First-principles data

bixbyite In2O3 [Ia-3], C on O's site next to F on O's site, charge 0, spin 1/2, about C1 symmetry, nucleus: F with 2 In at 2.16 to 2.19 Å, part of the defect, 3.0 Å from the atom with the most spin
functional: PBEsol on HSE06 geometries
remark: this charge is never the stable one; in a test radical the isotropic part was over 25% off the all-electron value
isotropic ¹⁹F hyperfine coupling a: -2.19 MHz
axial ¹⁹F hyperfine coupling b (A∥ = a + 2b): 10.1 MHz

GaN, F(i)–As(N) pair, charge 0, spin 1/2, about Cs symmetry, nucleus: F with 3 Ga at 2.04 to 2.15 Å and 1 As at 2.15 Å, part of the defect, 2.15 Å from the atom with the most spin
functional: DD-PBE0 on HSE06 geometries
remark: this charge is never the stable one
isotropic ¹⁹F hyperfine coupling a: 488 MHz
axial ¹⁹F hyperfine coupling b (A∥ = a + 2b): 235 MHz
net spin on the atom (in its Voronoi cell): 0.124 electrons